First-principles data

Compound & Symmetry & Theory & Lowest optical phonon at the zone centre (negative if imaginary) [cm⁻¹] \\
\hline
SnCd5S3TeSe2 & Cm & PET-OMat-S (machine-learned potential) & -56.29 \\
Fe$_{3}$PtNi$_{12}$ & P4/mmm, no. 123 & PBEsol & 79.83 \\